Simulation summary

Compound & System & Functional & Remark & Result \\
\hline
OH⁻-induced splitting of Sn(OH)F2-OSn(OH)3 (SnO2 model cluster) at its Sn–O bond under aqueous conditions & hydrolysis reaction, 3 additional explicit waters, etchant concentration 1 mol/L & ωB97M-V/SMD//B3LYP-D4 & this method missed its lab check; the change with temperature is unreliable; the metal has fewer neighbors than in many solids, so may react far more easily than its film; the metal may hold too few waters; ωB97M-V's barriers on metals are below measured ones; forms with a further bridge, which can be much lower, were left out & Gibbs energy barrier at 80 °C (largest rise from the reactants or any minimum reached first) 53.9 kJ/mol; log10 of the Eyring rate per bond in s⁻¹ (80 °C, 1 mol/L of etchant) 4.9 \\
Si-N bond scission by aqueous HF in SiF3-NHSi(NH2)3 (a model cluster for Si3N4) & associative attack at 1 molar etchant, with 3 more water molecules included explicitly & ωB97M-V/SMD//B3LYP-D4 & this method missed its lab check; the change with temperature is unreliable; another path, with a much lower barrier, may be taken instead; ωB97M-V's Si-N barriers are far below those from measured etch rates & Gibbs energy barrier at 80 °C (largest rise from the reactants or any minimum reached first) 51.6 kJ/mol; log10 of the Eyring rate per bond in s⁻¹ (80 °C, 1 mol/L of etchant) 5.2 \\
aqueous reaction between the NH2O⁻ anion and Si(SiH3)2(OH)-H (a cluster analogue of silicon) that breaks the Si–H bond & associative attack at 1 molar etchant, with 3 more water molecules included explicitly & ωB97M-V/SMD//B3LYP-D4 & this method missed its lab check; the change with temperature is unreliable & Gibbs energy barrier at 80 °C (largest rise from the reactants or any minimum reached first) 54.7 kJ/mol; log10 of the Eyring rate per bond in s⁻¹ (80 °C, 1 mol/L of etchant) 4.8 \\
F⁻-induced Zr–O bond scission in the ZrO2 model cluster Zr(OH)3-OZr(OH)3 in water & plus 6 explicit H2O, etchant conc. 1 M, route beginning with attachment of the incoming group to the metal & ωB97M-V/SMD//B3LYP-D4 & this method missed its lab check; the change with temperature is unreliable; the metal has fewer neighbors than in many solids, so may react far more easily than its film; the metal may hold too few waters; ωB97M-V's barriers on metals are below measured ones; forms with a further bridge, which can be much lower, were left out & Gibbs energy barrier at 80 °C (largest rise from the reactants or any minimum reached first) 55.4 kJ/mol; log10 of the Eyring rate per bond in s⁻¹ (80 °C, 1 mol/L of etchant) 4.7 \\
cleavage of the In–O bond by the oxygen atom of NH2OH in an In(OH)2(H2O)-OIn(OH)2(H2O) cluster representing In2O3 in water & plus 3 explicit H2O, etchant conc. 1 M, route beginning with attachment of the incoming group to the metal & ωB97M-V/SMD//B3LYP-D4 & this method missed its lab check; the change with temperature is unreliable; the metal has fewer neighbors than in many solids, so may react far more easily than its film; the metal may hold too few waters; ωB97M-V's barriers on metals are below measured ones; forms with a further bridge, which can be much lower, were left out & Gibbs energy barrier at 80 °C (largest rise from the reactants or any minimum reached first) 42.2 kJ/mol; log10 of the Eyring rate per bond in s⁻¹ (80 °C, 1 mol/L of etchant) 6.6 \\
aqueous Si–N cleavage of the Si(NH2)2(OH)-NH2 cluster model of SiN_x with water as the reactant and NH3 as the promoter & with 3 extra water molecules treated explicitly, 1 mol L⁻¹ etchant, direct pathway involving no adduct & ωB97M-V/SMD//B3LYP-D4 & this method missed its lab check; the change with temperature is unreliable; ωB97M-V's Si-N barriers are far below those from measured etch rates & Gibbs energy barrier at 80 °C (largest rise from the reactants or any minimum reached first) 69.1 kJ/mol; log10 of the Eyring rate per bond in s⁻¹ (80 °C, 1 mol/L of etchant) 2.6 \\
OH⁻-induced splitting of GeH2(SiH3)-SiH3 (SiGe model cluster) at its Ge–Si bond under aqueous conditions & with 4 extra water molecules treated explicitly, 1 mol L⁻¹ etchant, direct pathway involving no adduct & ωB97M-V/SMD//B3LYP-D4 & this method missed its lab check; the change with temperature is unreliable; ωB97M-V's barriers for Ge and SiGe are far above those from measured etch rates & Gibbs energy barrier at 80 °C (largest rise from the reactants or any minimum reached first) 129.4 kJ/mol; log10 of the Eyring rate per bond in s⁻¹ (80 °C, 1 mol/L of etchant) -6.3 \\
aqueous-phase rupture of the Si–O linkage by the OH⁻ ion in titanium silicate modeled as the cluster Si(OH)3-OTi(OH)3 & associative attack at 1 molar etchant, with 3 more water molecules included explicitly & ωB97M-V/SMD//B3LYP-D4 & this method missed its lab check; the change with temperature is unreliable; the metal has fewer neighbors than in many solids, so may react far more easily than its film; the metal may hold too few waters; forms with a further bridge, which can be much lower, were left out & Gibbs energy barrier at 80 °C (largest rise from the reactants or any minimum reached first) 61.2 kJ/mol; log10 of the Eyring rate per bond in s⁻¹ (80 °C, 1 mol/L of etchant) 3.8 \\
aqueous cleavage of the Si-Si bond of Si(OH)-Si at a corner of a ten-atom cage cut from silicon and capped with H, as on a (111) face (a cluster model of silicon) by water (helped by H3PO4) & associative attack at 1 molar etchant, with 3 more water molecules included explicitly & ωB97M-V/SMD//B3LYP-D4 & this method missed its lab check; the change with temperature is unreliable & Gibbs energy barrier at 80 °C (largest rise from the reactants or any minimum reached first) 113.5 kJ/mol; log10 of the Eyring rate per bond in s⁻¹ (80 °C, 1 mol/L of etchant) -3.9; Gibbs energy barrier at 160 °C (largest rise from the reactants or any minimum reached first) 129.6 kJ/mol; log10 of the Eyring rate per bond in s⁻¹ (160 °C, 1 mol/L of etchant) -2.7 \\
rupture of the silicon–carbon bond of the low-k organosilicate model compound Si(CH3)(OH)2-CH3 by the HF2⁻ anion in an aqueous medium & associative attack at 1 molar etchant, with 3 more water molecules included explicitly & ωB97M-V/SMD//B3LYP-D4 & this method missed its lab check; the change with temperature is unreliable & Gibbs energy barrier at 80 °C (largest rise from the reactants or any minimum reached first) 162.2 kJ/mol; log10 of the Eyring rate per bond in s⁻¹ (80 °C, 1 mol/L of etchant) -11.1 \\
hydrolysis of the Si–O bond in the SiGe cluster model Si(GeH3)3-OH by H2O in aqueous solution & +3 explicit H2O, pure H2O, associative & ωB97M-V/SMD//B3LYP-D4 & this method missed its lab check; the change with temperature is unreliable & Gibbs energy barrier at 80 °C (largest rise from the reactants or any minimum reached first) 93.5 kJ/mol; log10 of the Eyring rate per bond in s⁻¹ (80 °C, in pure water) -1.0; Gibbs energy barrier at 160 °C (largest rise from the reactants or any minimum reached first) 107.8 kJ/mol; log10 of the Eyring rate per bond in s⁻¹ (160 °C, in pure water) 0.0 \\
the aqueous oxidation of the Si-Si bond of SiHF2-SiH3 (a cluster model of silicon) by peracetic acid with HF & 3 further explicit waters, etchant at 1 mol/L, its parts already together, multistep oxidation & ωB97M-V/SMD//B3LYP-D4 & this method missed its lab check; the change with temperature is unreliable & Gibbs energy barrier at 80 °C (largest rise from the reactants or any minimum reached first) 65.8 kJ/mol; log10 of the Eyring rate per bond in s⁻¹ (80 °C, 1 mol/L of preassociated etchant) 3.1 \\
cleavage by aqueous HF of the Hf–N bond in a HfF3-NH2 cluster modeling the oxidized surface of hafnium nitride & plus 3 explicit H2O, etchant conc. 1 M, route beginning with attachment of the incoming group to the metal & ωB97M-V/SMD//B3LYP-D4 & this method missed its lab check; the change with temperature is unreliable; the metal has fewer neighbors than in many solids, so may react far more easily than its film; the metal may hold too few waters; ωB97M-V's barriers on metals are below measured ones & Gibbs energy barrier at 80 °C (largest rise from the reactants or any minimum reached first) 43.8 kJ/mol; log10 of the Eyring rate per bond in s⁻¹ (80 °C, 1 mol/L of etchant) 6.4 \\